r²SCAN gives Nb2Pd9Cu [P4/mmm] a reflectance (λ = 450 nm) of 61 %, a reflectance (λ = 550 nm) of 63 %, a reflectance (λ = 633 nm) of 66 % and a reflectance (λ = 650 nm) of 66 %.

r²SCAN gives Zn2Pt6B [Fm-3m, no. 225] a reflectance (λ = 450 nm) of 62 %, a reflectance (λ = 550 nm) of 67 %, a reflectance (λ = 633 nm) of 71 % and a reflectance (λ = 650 nm) of 70 %.

r²SCAN predicts that Ta2Nb2Tc [I4/mmm] has a reflectance (λ = 450 nm) of 56 %, a reflectance (λ = 550 nm) of 55 %, a reflectance (λ = 633 nm) of 57 % and a reflectance (λ = 650 nm) of 58 %.

r²SCAN gives Mg2RhAu3 [Pm] a reflectance (λ = 450 nm) of 60 %, a reflectance (λ = 550 nm) of 59 %, a reflectance (λ = 633 nm) of 60 % and a reflectance (λ = 650 nm) of 60 %.

r²SCAN predicts that In3Au2PtScY2 [Amm2, no. 38] has a reflectance (λ = 450 nm) of 45 %, a reflectance (λ = 550 nm) of 52 %, a reflectance (λ = 633 nm) of 53 % and a reflectance (λ = 650 nm) of 53 %.

r²SCAN gives Y6Ni2Zn [Immm] a reflectance (λ = 450 nm) of 52 %, a reflectance (λ = 550 nm) of 54 %, a reflectance (λ = 633 nm) of 57 % and a reflectance (λ = 650 nm) of 57 %.

r²SCAN predicts that Pd4TiZr [Cmcm, no. 63] has a reflectance (λ = 450 nm) of 52 %, a reflectance (λ = 550 nm) of 49 %, a reflectance (λ = 633 nm) of 50 % and a reflectance (λ = 650 nm) of 51 %.

r²SCAN gives Zn4Pt2Y [P42/mnm, no. 136] a reflectance (λ = 450 nm) of 48 %, a reflectance (λ = 550 nm) of 60 %, a reflectance (λ = 633 nm) of 65 % and a reflectance (λ = 650 nm) of 64 %.

r2SCAN+rVV10 gives HfGeTe [P4/nmm, no. 129] a reflectance (λ = 450 nm) of 43 %, a reflectance (λ = 550 nm) of 37 %, a reflectance (λ = 633 nm) of 34 % and a reflectance (λ = 650 nm) of 33 %.

r²SCAN gives Sn2Ni4Ca3 [C2/m, no. 12] a reflectance (λ = 450 nm) of 48 %, a reflectance (λ = 550 nm) of 47 %, a reflectance (λ = 633 nm) of 51 % and a reflectance (λ = 650 nm) of 51 %.

r²SCAN predicts that La2Rh2Ag [P4/mbm] has a reflectance (λ = 450 nm) of 53 %, a reflectance (λ = 550 nm) of 55 %, a reflectance (λ = 633 nm) of 57 % and a reflectance (λ = 650 nm) of 57 %.

r²SCAN gives Zn2Pd5MgCa2 [P4/mbm, no. 127] a reflectance (λ = 450 nm) of 57 %, a reflectance (λ = 550 nm) of 54 %, a reflectance (λ = 633 nm) of 63 % and a reflectance (λ = 650 nm) of 64 %.